Computed values

Within r2SCAN meta-GGA, Ru5Pt in P-6m2 ((0001) biaxial strain, ε = -0.75%) is found to have an electronic density of states near the Fermi level (within about 0.2 eV) of 0.884 states/eV per atom, a strain energy E_s of 3.307 meV/atom and a mean in-plane stress σ_∥ (positive = tensile) of -4.975 GPa.

Within DFT (PBEsol), WNbCo6 in P4/mmm is found to have an electronic density of states near the Fermi level (within about 0.2 eV) of 0.964 states/eV per atom.

Within DFT-LDA, TaReS3Se in P3m1 is found to have an electronic density of states near the Fermi level (within about 0.2 eV) of 0.756 states/eV per atom.

Within DFT-LDA, a two-dimensional structure of NbZrSnSe6 is found to have an electronic density of states near the Fermi level (within about 0.2 eV) of 0.284 states/eV per atom.

In5N2P3 in Cm ((11-20) plane strained biaxially by -3%, remaining dimensions unchanged) was studied in DFT (PBEsol), where its electronic density of states near the Fermi level (within about 0.2 eV) equals 0.081 states/eV per atom, its strain energy E_s equals 24.54 meV/atom and its mean in-plane stress σ_∥ (positive = tensile) equals -6.615 GPa.

TiTaRu2 in P4/mmm was studied in r2SCAN meta-GGA, where its electronic density of states near the Fermi level (within about 0.2 eV) equals 0.741 states/eV per atom and its mean Fermi velocity ⟨v_F⟩ equals 3.374 10⁵ m/s.

Within r2SCAN meta-GGA, TaCrN2 in P-3m1 (keeping the TaMoN2 lattice) is found to have an electronic density of states near the Fermi level (within about 0.2 eV) of 0.275 states/eV per atom, a mean Fermi velocity ⟨v_F⟩ of 4.756 10⁵ m/s, a spin polarization around the Fermi energy of 14.06 % and a max. atomic spin moment m_s of 2.846 μB.

Within DFT (PBEsol), Au2PbHfO4 in P-3m1 (keeping the Ag2PbHfO4 lattice) (remark: doubtful) is found to have an electronic density of states near the Fermi level (within about 0.2 eV) of 0.186 states/eV per atom.

Within DFT (PBE), TaMoS4 in P-6m2 ((0001) biaxial strain, ε = -1.5%) is found to have an electronic density of states near the Fermi level (within about 0.2 eV) of 0.386 states/eV per atom.

Within RPBE, In2AgZn in Fm-3m (keeping the Mg2AgZn lattice) is found to have an electronic density of states near the Fermi level (within about 0.2 eV) of 0.415 states/eV per atom and a mean Fermi velocity ⟨v_F⟩ of 13.50 10⁵ m/s.

Within DFT (PBEsol), L12 CuNi3 (under 6 GPa) (remark: doubtful) is found to have an electronic density of states near the Fermi level (within about 0.2 eV) of 1.144 states/eV per atom and a spin polarization around the Fermi energy of -52.86 %.

CoAl7 in Pmmm ((001) biaxial strain, ε = +1%) was studied in r2SCAN meta-GGA, where its electronic density of states near the Fermi level (within about 0.2 eV) equals 0.330 states/eV per atom.

Within DFT-LDA, PbWS2Te2 in P3m1 is found to have an electronic density of states near the Fermi level (within about 0.2 eV) of 0.580 states/eV per atom.

Within DFT (PBE), FeCoMn2 in F-43m is found to have an electronic density of states near the Fermi level (within about 0.2 eV) of 1.022 states/eV per atom, a mean Fermi velocity ⟨v_F⟩ of 1.838 10⁵ m/s, a spin polarization around the Fermi energy of 66.55 % and a max. atomic spin moment m_s of 2.583 μB.

CaF2-type CoSi2 was studied in r2SCAN meta-GGA, where its electronic density of states near the Fermi level (within about 0.2 eV) equals 0.321 states/eV per atom and its mean Fermi velocity ⟨v_F⟩ equals 7.895 10⁵ m/s.

Within DFT (PBEsol), Hf2Nb2TiC5 in I4mm (under 2 GPa) is found to have an electronic density of states near the Fermi level (within about 0.2 eV) of 0.278 states/eV per atom.